monoclinic Zr<sub>4</sub>CO(100) (P2/m), terminated by 2 Zr, with CO beneath by r2SCAN => work function 4.3 eV
orthorhombic BiAgSCl<sub>2</sub> (Cmcm), nickel-on-bismuth substitution, in the growth environment that most promotes this defect by r2SCAN with HSE06 band edges => defect formation energy at the valence band maximum (q = 0) 1.85 eV, defect formation energy at the valence band maximum (q = -1) 2.11 eV, defect formation energy at the valence band maximum (q = -2) 3.44 eV, defect formation energy at the valence band maximum (q = -3) 5.69 eV
Li4Ga3Si3O12Br (P-43n), (211) surface, ending in O over O, half a plane of Li, Li (out of LiO) and GaSiO, from the bulk band edges by r2SCAN => E<sub>vac</sub> − E<sub>CBM</sub> 3.2 eV
tetragonal SnCd<sub>2</sub>SiP<sub>4</sub> (I-4), thulium-on-cadmium substitution, Wyck. 2c, x/a = 0, y/b = 0.5, z/c = 0.25 by HSE06 (remark: 4f levels left out) => charge-state transition level (0/1+) referenced to the VBM 1.94 eV, charge-state transition level (0/1+) under the CBM 0.01 eV
Zr<sub>0.9</sub>Hf<sub>0.1</sub>O<sub>2</sub> (Pbca), disordered solid solution by HSE06 => calculated energy gap 5.4 eV
antimonselite (Sb<sub>2</sub>Se<sub>3</sub>), antimony self-interstitial, in the growth environment that most promotes this defect by r2SCAN+rVV10 with HSE06 band edges (remark: further charges may be stable; The perfect crystal gains by a distortion that a defect or a carrier set off in another calculation, so it is probably unstable at 0 K, and these numbers are for the undistorted form) => energy of defect formation with the Fermi level at the gap centre 1.20 eV
alpha-quartz SiO<sub>2</sub> (P3<sub>2</sub>21), pair made of a carbon-on-oxygen substitution and a sulfur-on-oxygen substitution by HSE06 => M<sub>tot</sub> (q = +1) 1 Bohr magnetons, M<sub>tot</sub> (q = 0) 0 Bohr magnetons
monoclinic V<sub>3</sub>SrO<sub>8</sub>(001) (C2/m), terminated by a half layer of Sr, with O beneath by r2SCAN+U => outward relaxation of surface Sr atoms relative to the slab center -0.39 angstrom
InSbSe (Pm), Sb vacancy, site 1a at 0.2 0 0.39 by HSE06 => charge-state transition level (0/1+) referenced to the VBM 0.05 eV, charge-state transition level (0/1+) under the CBM 1.31 eV, charge-state transition level (1−/0) referenced to the VBM 0.68 eV, charge-state transition level (1−/0) under the CBM 0.67 eV
monoclinic Ga<sub>2</sub>O<sub>3</sub>, pair made of a tin-on-gallium substitution and a zinc-on-gallium substitution by HSE06 => charge-state transition level (1+/2+) referenced to the VBM 0.33 eV, charge-state transition level (1+/2+) under the CBM 3.85 eV, charge-state transition level (0/1+) referenced to the VBM 0.55 eV, charge-state transition level (0/1+) under the CBM 3.64 eV
orthorhombic BeHgS<sub>2</sub> (Pna2<sub>1</sub>), beryllium vacancy by HSE06 => charge-state transition level (0/2+) referenced to the VBM 0.77 eV, charge-state transition level (0/2+) under the CBM 1.80 eV, charge-state transition level (2−/0) referenced to the VBM 1.11 eV, charge-state transition level (2−/0) under the CBM 1.46 eV
monoclinic ZnGaInO<sub>4</sub> (P2/m), pair made of a magnesium-on-zinc substitution and a nitrogen-on-oxygen substitution, ordered alloy by PBE0 => pairing energy for (Mg<sub>Zn</sub>–N<sub>O</sub>) (q = 0) from Mg<sub>Zn</sub> (q = 0) + N<sub>O</sub> (q = 0) (energy cost of separating the pair) -0.16 eV, pairing energy for (Mg<sub>Zn</sub>–N<sub>O</sub>) (q = -1) from Mg<sub>Zn</sub> (q = 0) + N<sub>O</sub> (q = -1) (energy cost of separating the pair) -0.08 eV